compound & symmetry & theory & vibrational contribution to the free energy at 50 K [meV/atom] & vibrational contribution to the free energy at 100 K [meV/atom] & vibrational contribution to the free energy at 200 K [meV/atom] & vibrational contribution to the free energy at 298 K [meV/atom] & vibrational contribution to the free energy at 600 K [meV/atom] & vibrational contribution to the free energy at 1000 K [meV/atom] \\
\hline
orthorhombic Ag₂SiTe₃ & No. 36 & r2SCAN+rVV10 & 22 & 14 & -16 & -57 & -226 & -511 \\
cubic TiMnIrSn & No. 216 & r²SCAN & 28 & 23 & 2 & -31 & -173 & -422 \\
Y2In & P63/mmc & r²SCAN & 19 & 12 & -15 & -55 & -220 & -499 \\
monoclinic Ca₂SnVO₆ & No. 14 & r2SCAN+U & 64 & 63 & 55 & 40 & -45 & -212 \\